Computed values

[transition-state theory on HSE06-D3(BJ)//r2SCAN+rVV10] a-SiO2 with a surface OH coverage of 4.1 per nm², reaction O-H* + Mo(PhEt)2 → O-Mo(PhEt)(PhEt·H)* (Mo(PhEt)2 = bis(ethylbenzene)molybdenum) at a full inhibitor layer of bis(dimethylamino)dimethylsilane (bound by SiMe2(NMe2)2 + H* → SiC4H12N* + C2H7N; 2.1 per nm²), less one molecule per cell,, at a gas pressure of 10 Pa, in a 1.45 nm² simulation cell (remark: not checked against measurements; a lower path may exist; a spectator ligand has slipped on or left its metal; an unconfirmed saddle; one patch of a glass that a learned potential made; the reference layer relaxed to a lower form; the slab has a lower form; with estimated vibrations): Arrhenius activation energy of the surface reaction starting from the adsorbed state at 250 °C = 2.78 eV, log k (base 10, k in s⁻¹) for the surface reaction from the adsorbed state at 250 °C = -14.0, lg(k_rev/s⁻¹), T = 250 °C = -3.1, log10 of the reactive sticking probability at 250 °C = -23.6
[r2SCAN+rVV10] glassy InGaZnO4, reaction Ga-O + H2 → Ga-H + H-O of one molecule with one Ga-O bond, at one 2.11 Å bond picked as typical, with the attacked Ga bonded to 5 O, and the leaving O to 1 Zn, 2 In and 1 Ga at angles of 98°, 110° and 139° to the bond, with the molecule beside it, before it reacts (remark: a learned potential made the glass): separation between the Ga under attack and the departing O = 2.10 Å, Ga(attacked)–H(attacking, from the molecule) distance = 3.48 Å, d(H_attacking–H_transferred) = 0.75 Å, O(leaving)–H(transferred) distance = 5.36 Å